Simulation summary

Formula, System, Method, Remark, Result
clean AlN(10-10), "surface Al atom (bonded to 3 N, and to F of the adsorbate; 0.1 Å above the adsorbate-free surface's top heavy atom; one of 3 alike) beside reacted hexafluorobutadiene (split into 3 × F (on Al) and C4F3 (on Al and N)), adsorption density 1.08 nm⁻²", r2SCAN on r2SCAN+rVV10 geometries, other products may be lower, "Bader charge of Al (ground state) 2.44 e; Bader charge of Al (with the core hole, counting its charge) 2.78 e; range of the initial-state Al 2p3/2 shifts over the like atoms (highest less lowest) 0.08 eV"
4H-silicon carbide, "complex of Al on the Si site and O on the C site, 4H polytype, charge +1, on the Si site with 4 C at 1.88 to 1.89 Å and the C site with 4 Si at 1.88 to 1.90 Å, atom: Al with 3 C at 1.94 Å and 1 O at 2.07 Å, part of the defect", DFT-r2SCAN, -, Bader charge of Al (ground state) 2.31 e
bare monoclinic-phase HfO2 (001) substrate, "Al atom (bonded to 2 C and Cl, and to O of the surface) of intact adsorbed AlMe2Cl, adsorption density 0.95 nm⁻²", r2SCAN on r2SCAN+rVV10 geometries, "the surface is metastable, as it has a lower form; a bond of the surface opens", "Bader charge of Al (ground state) 2.33 e; Bader charge of Al (with the core hole, counting its charge) 2.45 e; adsorbate's gain of Bader electrons with the core hole (which overstates the charge transfer) 0.21"
bare amorphous Al2O3, "surface Al atom (bonded to 3 O, and to O of the adsorbate; 0.2 Å below the adsorbate-free surface's top heavy atom) beside intact adsorbed EtOH, coverage 0.90 per nm²", r2SCAN on r2SCAN+rVV10 geometries, "one small patch, and a learned potential made the glass; at best metastable, as a reacted form is lower", "Bader charge of Al (ground state) 2.47 e; Bader charge of Al (with the core hole, counting its charge) 2.95 e"